At the PBE level, a neutral W-site vacancy in MoWO6 [P4mm] (32-atom cell, chemical potentials of the pure elements) shows an E_f of 17.92 eV.
According to PBE, a neutral Ta-on-W antisite in YTaW4 [F-43m] (24-atom cell, from the pure elements) (remark: doubtful: it includes the strain energy of another functional's geometry) has an E_f of 0.18 eV.
According to PBEsol, a neutral N interstitial in shandite-type Ni3In2S2 (28-atom cell, chemical potentials of the pure elements) (remark: doubtful: it includes the strain energy of another functional's geometry) has an E_f of 2.22 eV.
At the PBEsol level, a neutral F interstitial in hexagonal-diamond Ge (48-atom cell, chemical potentials of the pure elements) shows an E_f of -2.24 eV.
At the SevenNet-l3i5 (machine-learned potential) level, a neutral S vacancy in a sheet of NbS2 (36-atom cell, S-rich) shows an E_f of 2.02 eV.
At the LDA level, neutral antisite Ga on the S sublattice in Ga4TeSe2S [P3m1] (32-atom cell, chemical potentials of the pure elements) (remark: doubtful: it includes the strain energy of another functional's geometry) shows an E_f of 2.85 eV.
According to r2SCAN, a neutral Sb-site vacancy (5-fold site) in SrCu2Sb2 [P4/nmm] (30-atom cell, chemical potentials of the pure elements) (remark: doubtful: it includes the strain energy of another functional's geometry) has an E_f of 2.70 eV.
At the PET-MAD-S 1.6+D3(BJ) (machine-learned potential) level, a neutral S vacancy (site 3 of 3) in TiS3 [P21/m] (under -1% of biaxial strain in the (001) plane, 32-atom cell, Ti-rich) shows an E_f of -1.22 eV.
According to MACE-MPA-0 (machine-learned potential), a neutral Be-site vacancy in wurtzite BeO (36-site supercell, μ_Be at the Be-rich limit) has an E_f of 8.00 eV.
According to PBEsol, a neutral P-site vacancy (next to 2 B) in B3AlP4 [P-4m2] (32-atom cell, chemical potentials of the pure elements) has an E_f of 2.81 eV.
According to TPSS, a neutral Sn-site vacancy (next to 1 Ge and 3 Sn) in Sn2GeSi [P3m1] (32-atom cell, chemical potentials of the pure elements) (remark: doubtful: it includes the strain energy of another functional's geometry) has an E_f of 0.37 eV.
According to rVV10, a neutral Ge-site vacancy in SnGeSe2 [Pmc21] (32-atom cell, chemical potentials of the pure elements) has an E_f of 1.63 eV.